First-principles data

Calculations on CuCo2F9 (space group C2, No. 5) with r²SCAN+U shifted to the HSE06 gap yield a threshold energy for direct absorption of 1 per micrometer of 3.29 eV, a calculated offset of the absorption onset above the band gap of 0.28 eV, a threshold energy for direct absorption of 10 per micrometer of 3.50 eV, an absorption coefficient at 589 nm from direct transitions of 0.00 per μm and an ideal PCE at 0.5 μm absorber thickness (direct transitions only) of 2.5 %.
Calculations on CsTl2ZnBr5 (space group I4/mcm, No. 140) with r²SCAN+rVV10 shifted to the HSE06 gap yield a threshold energy for direct absorption of 1 per micrometer of 4.15 eV, a calculated offset of the absorption onset above the band gap of 0.16 eV, a threshold energy for direct absorption of 10 per micrometer of 4.49 eV, an absorption coefficient at 589 nm from direct transitions of 0.00 per μm and an ideal PCE at 0.5 μm absorber thickness (direct transitions only) of 0.0 %.
With r²SCAN shifted to the HSE06 gap, we obtain for AgAl(SeO3)2 (space group Pna21, No. 33) a threshold energy for direct absorption of 1 per micrometer of 5.10 eV, a calculated offset of the absorption onset above the band gap of 0.35 eV, a threshold energy for direct absorption of 10 per micrometer of 5.36 eV, an absorption coefficient at 589 nm from direct transitions of 0.00 per μm and an ideal PCE at 0.5 μm absorber thickness (direct transitions only) of 0.0 %.
With r²SCAN+U shifted to the HSE06 gap, we obtain for TlCaUBr6 (space group P-31c, No. 163) a threshold energy for direct absorption of 1 per micrometer of 3.05 eV, a calculated offset of the absorption onset above the band gap of 0.02 eV, a threshold energy for direct absorption of 10 per micrometer of 3.43 eV, an absorption coefficient at 589 nm from direct transitions of 0.00 per μm and an ideal PCE at 0.5 μm absorber thickness (direct transitions only) of 3.9 %.